First-principles data

* tetragonal potassium gold tantalum oxide K$_{2}$AuTaO$_{4}$ (No. 123): DFT-r2SCAN mass per unit volume 6.83 g/cm³, decomposition energy ΔE$_{d}$ (compound minus competing phases) 7 meV atom⁻¹, atomisation energy per atom 5.24 eV per atom
* cubic Pd-Ag compound PdAg$_{3}$ (No. 221): DFT-r2SCAN mass per unit volume 10.76 g/cm³, decomposition energy ΔE$_{d}$ (compound minus competing phases) -1 meV atom⁻¹, atomisation energy per atom 3.25 eV per atom, density of states at the Fermi energy 0.29 per eV per atom
* CsBaCaH3S (I4mm): DFT-r2SCAN mass per unit volume 3.27 g/cm³, decomposition energy ΔE$_{d}$ (compound minus competing phases) 46 meV atom⁻¹, atomisation energy per atom 3.12 eV per atom
* orthorhombic Nd-Cu-Ga compound Nd$_{2}$CuGa$_{3}$ (No. 44): DFT-r2SCAN mass per unit volume 7.07 g/cm³, decomposition energy ΔE$_{d}$ (compound minus competing phases) 17 meV atom⁻¹, density of states at the Fermi energy 0.68 per eV per atom